Task: estimate the HSE06 with spin–orbit coupling result for electrons in BaLaAuTeSe2 (Cmcm).
Answer: Seebeck coefficient at 300 K (doping 1e+18 per cm³) -519 μV/K, Seebeck coefficient at 300 K (doping 1e+19 per cm³) -322 μV/K, Seebeck coefficient at 300 K (doping 1e+20 per cm³) -137 μV/K and Seebeck coefficient at 300 K (doping 1e+21 per cm³) -30 μV/K